First-principles data

| formula | symmetry | case | experiment | method | remark | E_f [eV/atom] |
|---|---|---|---|---|---|---|
| RuMo | P-3m1 | - | - | MACE-MPA-0 (machine-learned potential) | - | 0.1 |
| Mg₅Cd | #189 | - | - | PET-OMAD-S (machine-learned potential) | - | -0.1 |
| GaInP₂ | #156 | - | - | PBEsol+D3(BJ) | - | -0.2 |
| Be₅Pd | #216 | - | - | DFT (PBEsol) | - | -0.3 |
| TaRhW₂ | #123 | - | - | RPBE | - | 0.0 |
| MgZn₂Se₃ | #119 | - | - | PBE+D4 | - | -0.9 |
| GaInSb₂ | #21 | - | - | SevenNet-l3i5 (machine-learned potential) | - | 0.0 |
| wurtzite InSb | - | wurtzite-type initial configuration | InSb (F-43m): formation enthalpy -30.5 kJ/mol (298.15 K) | DFT (PBEsol) | - | -0.1 |
| HfSnC₂ | #115 | - | - | MS2 | doubtful: it includes the strain energy of another functional's geometry | 0.3 |
| RuCuAl₂ | #123 | - | - | r2SCAN meta-GGA | - | -0.6 |
| ScCuSn | F-43m | - | - | WC | doubtful: it includes the strain energy of another functional's geometry | -0.6 |
| Al₃AsSb₂ | #156 | - | - | LAK | - | -0.3 |
| NaP₃ | #166 | - | - | PET-OMat-S (machine-learned potential) | doubtful: it relaxed to a cell whose proportions differ from the given one's by over 8% | 0.2 |
| HfTi₃Ni₄Sn₄ | #215 | - | - | DFT (PBEsol) | - | -0.6 |
| D03 Cu₃Al | - | - | Cu3Al (phase not stated): formation enthalpy -16.8 kcal/mol (298 K) | MACE-MPA-0 (machine-learned potential) | - | -0.2 |
| Hf₂Au | #139 | - | - | r2SCAN meta-GGA | doubtful: it includes the strain energy of another functional's geometry | -0.5 |